r²SCAN gives LiScO2 (space group I41/amd) a calculated band gap of 4.52 eV.